Simulation summary

When the (010) surface of Ba2Al [C2/m] (4.5 Å film) is calculated with DFT (r2SCAN), the surface energy is 0.44 J/m2.
We ran DFT-PBEsol on ilmenite-type SnCaO$_3$ (10$\bar{1}$1) (9.1 Å thick) and found that its surface energy is 1.34 J/m2.
We ran DFT-PBEsol on the (001) surface of RuRh2 [I4/mmm] (11.3 Å film) and found that its surface energy is 2.71 J/m2.
When the (110) surface of Sr2Zn3 [Cmce] (9.9 Å film) is calculated with PET-MAD-S 1.6 (machine-learned potential), the surface energy is 0.59 J/m2.
When the (11-20) surface of Ga2NAs [R3m] (5.4 Å film) is calculated with DFT (LDA) (remark: doubtful: it includes the strain energy of another functional's geometry), the surface energy is 0.69 J/m2.
When the (11-20) surface of La5NS4 [R-3m] (4.0 Å film) is calculated with r2SCAN+SOC (remark: doubtful: it includes the strain energy of another functional's geometry), the surface energy is 1.01 J/m2.
We ran HISS on monoclinic AlCu$_4$WTi$_2$ (010) [P2$_1$/m, #11] (8.4 Å thick) (remark: doubtful: it includes the strain energy of another functional's geometry) and found that its surface energy is 2.07 J/m2.
We ran hybrid DFT (HSE06) on the (010) surface of CaMg5Ag2 [Immm] (8.7 Å film) (remark: doubtful: it includes the strain energy of another functional's geometry) and found that its surface energy is 0.74 J/m2.
When orthorhombic VAl$_2$O$_5$ (010) [Cmcm, #63] (9.3 Å thick) is calculated with r2SCAN+D3(BJ)-ATM (remark: doubtful: it includes the strain energy of another functional's geometry), the surface energy is 1.32 J/m2.
When the (110) surface of IrRhZnAl [F-43m] (8.4 Å film) is calculated with OFR2 (remark: doubtful: it includes the strain energy of another functional's geometry), the surface energy is 2.20 J/m2.
When trigonal ordered Hg$_{0.25}$Zn$_{0.75}$S$_{0.25}$Te$_{0.75}$ (11$\bar{2}$0) [P3m1, #156] (10.6 Å thick) is calculated with BEEF-vdW (remark: doubtful: it includes the strain energy of another functional's geometry), the surface energy is 0.07 J/m2.
We ran HISS on the (11-20) surface of Rb2LiRhH6 [P-3m1] (5.9 Å film) (remark: doubtful: it includes the strain energy of another functional's geometry) and found that its surface energy is 0.30 J/m2.
When orthorhombic In$_3$As$_2$Sb (110) [Cmc2$_1$, #36] (8.6 Å thick) is calculated with hybrid DFT (HSE06) (remark: doubtful: it includes the strain energy of another functional's geometry), the surface energy is 0.41 J/m2.
When tetragonal ordered Ta$_{0.8}$Nb$_{0.2}$W (101) [P4/mmm, #123] (9.4 Å thick) is calculated with SG4 (remark: doubtful: it includes the strain energy of another functional's geometry), the surface energy is 3.82 J/m2.
When orthorhombic InPd$_2$ (100) [Pnma, #62] (11.3 Å thick) is calculated with WC (remark: doubtful: it includes the strain energy of another functional's geometry), the surface energy is 1.42 J/m2.
We ran hybrid DFT (HSE06) on rhombohedral BiAlS$_2$ (11$\bar{2}$0) [R$\bar{3}$m, #166] (5.2 Å thick) (remark: doubtful: it includes the strain energy of another functional's geometry) and found that its surface energy is 0.46 J/m2.
We ran PBEsol+U on tetragonal ZnAcPO (100) [P4/nmm, #129] (6.1 Å thick) (remark: doubtful: it includes the strain energy of another functional's geometry) and found that its surface energy is 1.02 J/m2.
We ran DFT (r2SCAN) on the (010) surface of MnOF2 [P21/c] (12.3 Å film) and found that its surface energy is 0.39 J/m2.
When orthorhombic Sr$_2$BaO$_3$ (100) [Immm, #71] (9.2 Å thick) is calculated with rigid-ion Morse (force field), the surface energy is 1.05 J/m2.
When tetragonal Cu$_2$LuSi$_2$ (100) [I4/mmm, #139] (5.8 Å thick) is calculated with r2SCAN+SOC, the surface energy is 1.82 J/m2.
We ran DFT (LDA) on tetragonal CuPt$_2$Ti (110) [P4/mmm, #123] (4.6 Å thick) (remark: doubtful: it includes the strain energy of another functional's geometry) and found that its surface energy is 1.76 J/m2.
We ran DFT-PBEsol on trigonal InPd$_3$Hf$_2$ (10$\bar{1}$0) [P$\bar{3}$m1, #164] (8.0 Å thick) and found that its surface energy is 1.68 J/m2.
We ran r2SCAN+rVV10 on hexagonal GaNiTa (10$\bar{1}$0) [P$\bar{6}$2m, #189] (16.3 Å thick) and found that its surface energy is 3.04 J/m2.
We ran DFT-PBEsol on monoclinic InAgMg$_2$S$_4$ (010) [Cm, #8] (8.1 Å thick) and found that its surface energy is 0.48 J/m2.